tetragonal SnZn$_{2}$Ca$_{5}$ [I4/mcm] by r²SCAN -> volume per atom 30 A^3/atom